First-principles data

TiRhCoTl [F$\bar{4}$3m, cubic] | SevenNet-0 (machine-learned potential) | G$_{Hill}$ 11.89 GPa | VRH-averaged elastic modulus E 34.80 GPa | elastic constant C$_{11}$ 164.3 GPa | elastic constant C$_{12}$ 155.4 GPa | elastic constant C$_{44}$ 22.39 GPa | ν$_{H}$ 0.463
V$_{6}$NiGa [Pm$\bar{3}$, cubic], on the lattice of Mo6NiGa | PBEsol | density of states N(E) averaged over approximately E$_{F}$ ± 0.2 eV 1.664 states/eV per atom | spin polarization near the Fermi level 16.03 % | largest single-site spin moment (m$_{max}$) 0.246 μB